I₄Br₃F in Imm2, no. 44 by r2SCAN+D3(BJ) → mean F–neighbor distance (2 nearest neighbors) 2.230 Å